- Ni2CoCuIn2 in P3m1, (0001) biaxial strain, ε∥ = +3%, ε⊥ = 0: DFT (r2SCAN) density of states within about 0.2 eV of the Fermi level 0.462 states/eV per atom, spin polarisation near the Fermi level -10.31 %, largest spin moment on one atom 1.557 μB
- GdCr2Ge2 in I4/mmm, keeping the NpCr2Ge2 lattice: hybrid DFT (HSE06) density of states within about 0.2 eV of the Fermi level 0.259 states/eV per atom, spin polarisation near the Fermi level -15.37 %, largest spin moment on one atom 7.102 μB
- Hf2Ti2IrCu in P4/mmm, -3.6% (001) biaxial strain: vdW-DF-C09 density of states within about 0.2 eV of the Fermi level 0.558 states/eV per atom
- MoPtCo in P21/m: DFT (r2SCAN) density of states within about 0.2 eV of the Fermi level 0.649 states/eV per atom, spin polarisation near the Fermi level -22.52 %, largest spin moment on one atom 1.327 μB
- AgCuBr6 in P312: LAK density of states within about 0.2 eV of the Fermi level 1.208 states/eV per atom
- TiTa2Mo5 in I4/mmm, uniaxial strain ∥ [110]: -1.6%: DFT (r2SCAN) density of states within about 0.2 eV of the Fermi level 0.757 states/eV per atom, energy relative to the unstrained cell 2.048 meV/atom, uniaxial stress, positive in tension -2.802 GPa
- PtAlIn in P4/nmm, uniaxial [100] strain of +2.25%, laterally clamped: SCAN density of states within about 0.2 eV of the Fermi level 0.385 states/eV per atom
- Zr2PdCu in P4/mmm, uniaxial strain ∥ [110]: +2%: hybrid DFT (HSE06) density of states within about 0.2 eV of the Fermi level 0.668 states/eV per atom, mean Fermi velocity 5.006 10⁵ m/s